At the r2SCAN+rVV10 level, W3Mo22S47 (P31m, no. 157) (remark: the magnetic order is undecided) shows a total magnetic moment per atom of 0.03 μ_B/atom. According to r2SCAN meta-GGA, BaLaY4O8 (Amm2) has a total magnetic moment per atom of 0.00 μ_B/atom. According to HSE06+D3, InSbO3 (Pnma, no. 62) has a total magnetic moment per atom of 0.00 μ_B/atom. According to r2SCAN meta-GGA, Mn3CoN (Pm-3m, no. 221) has a total magnetic moment per atom of 2.46 μ_B/atom.